Calculated properties

an O vacancy with added H near the interface of amorphous Al2O3 on β-Ga2O3(-201), 6.0 Å into the β-Ga2O3 from interface 1 | r2SCAN meta-GGA (remark: one site in one model; a metastable level in HSE06; the passivant doesn't stay bonded at the defect; its depth differs with its charge; the same calculation in HSE06 missed its lab check) | ε(+3/+2) above the β-Ga2O3 valence band maximum: 2.67 eV
interstitial H near the amorphous SiO2/β-Ga2O3(-201) interface, 5.2 Å into the β-Ga2O3 from interface 2, bonded to 1 O at charge +1, bonded to 2 Ga at charge -1 | r2SCAN meta-GGA (remark: one site in one model; the same calculation in HSE06 missed its lab check) | ε(+1/-1) above the β-Ga2O3 valence band maximum: 2.98 eV